First-principles data

P substituting for Si at the coherent interface of C54 TiSi2(001) with O-terminated α-quartz SiO2(0001), one solute atom per 0.59 nm², matched at 1:1 surface cells, rotated by 0.1°, SiO2 strained by -2.9% and -3.4%, with a the shortest axis and c the longest; DFT (PBEsol) (remark: not checked against measurements; an idealized interface, with no sites tried inside the SiO2); E_seg at the most stable segregation site, relative to a substitutional site in bulk TiSi₂ (negative if bound) -0.31 eV